{"compound": "brookite TiO2", "space_group": "Pbca", "system": "gap: HSE06, wavelength: 589, thickness: 500", "experiment": "refractive index 2.7 (brookite), size of the birefringence 0.122 (brookite, single crystal, at 589 nm)", "method": "r2SCAN with independent particles and HSE06's gap, at long wavelengths", "long-wavelength refractive index (IPA)": 2.37, "IPA birefringence Δn(0) in the static limit": 0.080}
{"compound": "TaVO4", "space_group": "I41md, #109", "system": "gap: own, wavelength: 633, thickness: 200", "method": "r2SCAN+U+rVV10 with independent particles and r2SCAN+U+rVV10's gap, at long wavelengths", "long-wavelength refractive index (IPA)": 2.47, "IPA birefringence Δn(0) in the static limit": 0.001}
{"compound": "ScNb3O6", "space_group": "P6322", "system": "gap: HSE06, wavelength: 1550, thickness: 500", "method": "r2SCAN with independent particles and HSE06's gap, at long wavelengths", "long-wavelength refractive index (IPA)": 2.91, "IPA birefringence Δn(0) in the static limit": 0.842}
{"compound": "defect chalcopyrite zinc aluminum telluride", "system": "gap: HSE06, wavelength: 193, thickness: 500", "method": "r2SCAN with independent particles and HSE06's gap, at long wavelengths", "long-wavelength refractive index (IPA)": 2.68, "IPA birefringence Δn(0) in the static limit": 0.004}
{"compound": "cupric oxide (CuO)", "space_group": "P-1, #2", "system": "gap: own, wavelength: 589, thickness: 30", "experiment": "CuO (tenorite, C2/c): refractive index 2.63 (at 589 nm, single value given for biaxial crystal), size of the birefringence 0.54 (single crystal)", "method": "r2SCAN+U with independent particles and r2SCAN+U's gap, at long wavelengths", "long-wavelength refractive index (IPA)": 2.74, "IPA birefringence Δn(0) in the static limit": 0.502}
{"compound": "lutetium borate (LuBO3)", "space_group": "P-62c, #190", "system": "gap: HSE06, wavelength: 589, thickness: 500", "method": "r2SCAN with independent particles and HSE06's gap, at long wavelengths", "long-wavelength refractive index (IPA)": 1.73, "IPA birefringence Δn(0) in the static limit": 0.014}
{"compound": "Ag2CoFeO4", "space_group": "R-3m, #166", "system": "gap: own, wavelength: 193, thickness: 500", "method": "r2SCAN+U with independent particles and r2SCAN+U's gap, at long wavelengths", "long-wavelength refractive index (IPA)": 2.81, "IPA birefringence Δn(0) in the static limit": 0.159}
{"compound": "ilmenite-type CuVO3", "space_group": "R-3, #148", "system": "gap: G0W0, wavelength: 589, thickness: 30", "method": "r2SCAN+U with independent particles and G0W0's gap, at long wavelengths", "long-wavelength refractive index (IPA)": 4.73, "IPA birefringence Δn(0) in the static limit": 0.422}
{"compound": "TeSeO4", "space_group": "Cc, #9", "system": "gap: HSE06, wavelength: 589, thickness: 500", "method": "r2SCAN+rVV10 with independent particles and HSE06's gap, at long wavelengths", "long-wavelength refractive index (IPA)": 2.09, "IPA birefringence Δn(0) in the static limit": 0.247}
{"compound": "Cu2SnSiS4", "space_group": "P3121", "system": "gap: HSE06, wavelength: 589, thickness: 500", "method": "r2SCAN with independent particles and HSE06's gap, at long wavelengths", "long-wavelength refractive index (IPA)": 2.72, "IPA birefringence Δn(0) in the static limit": 0.079}
{"compound": "orthorhombic perovskite bismuth indate", "space_group": "Pna21, #33", "system": "gap: HSE06, wavelength: 589, thickness: 500", "method": "r2SCAN with independent particles and HSE06's gap, at long wavelengths", "long-wavelength refractive index (IPA)": 2.26, "IPA birefringence Δn(0) in the static limit": 0.065}
{"compound": "Ni7O8", "space_group": "Fm-3m, #225", "system": "gap: G0W0, wavelength: 589, thickness: 500", "method": "r2SCAN with independent particles and G0W0's gap, at long wavelengths", "long-wavelength refractive index (IPA)": 2.61, "IPA birefringence Δn(0) in the static limit": 0.002}
{"compound": "LaSb3Te7Se2", "space_group": "C2221", "system": "gap: HSE06, wavelength: 589, thickness: 50", "method": "r2SCAN with independent particles and HSE06's gap, at long wavelengths", "long-wavelength refractive index (IPA)": 4.32, "IPA birefringence Δn(0) in the static limit": 0.488}
{"compound": "MnPdO4", "space_group": "P2/c", "system": "gap: HSE06, wavelength: 193, thickness: 500", "method": "r2SCAN+U with independent particles and HSE06's gap, at long wavelengths", "long-wavelength refractive index (IPA)": 3.09, "IPA birefringence Δn(0) in the static limit": 0.060}
{"compound": "pyrite-type magnesium ditelluride", "system": "gap: own, wavelength: 1550, thickness: 500", "method": "r2SCAN with independent particles and HSEsol's gap, at long wavelengths", "long-wavelength refractive index (IPA)": 2.93, "IPA birefringence Δn(0) in the static limit": 0.000}
{"compound": "SrLaZrTaO4N2", "space_group": "P21, #4", "system": "gap: HSE06, wavelength: 775, thickness: 500", "method": "r2SCAN with independent particles and HSE06's gap, at long wavelengths", "long-wavelength refractive index (IPA)": 2.35, "IPA birefringence Δn(0) in the static limit": 0.054}